{"compound": "SiO₂ on polar-face GaN", "system": "Ga dangling bond (backed by three N) with Si in place of the Ga (charge +1; spin moment 1 μB; 0.9 Å into the GaN from the interface at the Ga face (0001) of GaN; nearest its centre are Si at 0.0 Å, N at 1.8 Å and N at 1.8 Å) in a stack", "method": "PBEsol on HSE06 geometries", "remark": "atoms' shifts narrowly missed their lab check; one small model of the interface", "mean initial-state N 1s core-electron binding energy shift (ΔCEBE) induced by the defect on 2 atoms lying 1.8 Å from its centre, the lower in value of 2 classes at that radius [eV]": 0.94, "defect-induced N 1s core-level binding energy shift (initial-state approximation, single atom at 1.8 Å from the defect centre, higher-valued of 2 groups there) [eV]": 1.06, "initial-state Ga 2p binding-energy shift caused by the defect, mean over 4 atoms 3.1 Å from the defect's centre, the 3rd highest in value of 3 sorts there [eV]": 0.59, "defect-induced initial-state Ga 2p core-level shift averaged over 2 atoms at 3.1 Å from the defect centre, 2nd highest of the 3 groups at that distance [eV]": 0.66, "defect-induced Ga 2p core-level binding energy shift (initial-state approximation, single atom at 3.1 Å from the defect centre, highest-valued of 3 groups there) [eV]": 0.75, "defect-induced N 1s core-level binding-energy shift without final-state effects, for an individual atom 3.2 Å from the defect centre [eV]": 0.45}
{"compound": "cubic Y₂O₃", "system": "complex formed by the O self-interstitial and the O self-interstitial, charge state 0, C1 symmetry", "method": "r²SCAN", "smallest bond length r(O–O) in the defect center [Å]": 1.469, "bond length O–O, 2nd shortest at the defect [Å]": 1.478, "total spin magnetic moment [μB]": 0}
{"compound": "amorphous In-Zn oxide (In:Zn = 1:2)", "system": "In atom (bonded to 5 O; 2.78 Å from the defect) at interstitial H (charge -1; as H on metal; nearest metals Zn at 1.6 Å, Zn at 1.7 Å, In at 2.8 Å, Zn at 2.8 Å and Zn at 3.3 Å)", "method": "r²SCAN", "remark": "such values missed their lab check, which had only other elements; a learned potential made the glass; usually not the lowest form at this charge", "C_Q(¹¹⁵In) [MHz]": 269, "ηQ": 0.86}
{"compound": "amorphous oxide of Ga and Zn in the atomic ratio 2:1", "system": "O atom (bonded to 2 Ga and 1 Zn; 1.70 Å from the defect) at interstitial H (charge -1; as a hydroxyl; nearest metals Ga at 2.3 Å, Zn at 2.5 Å, Ga at 2.7 Å, Zn at 2.8 Å and Ga at 2.9 Å)", "method": "HSE06 on r2SCAN geometries", "remark": "such values missed their lab check; a learned potential made the glass; metals trap two of the electrons", "¹⁷O quadrupolar coupling constant C_Q [MHz]": 4.46}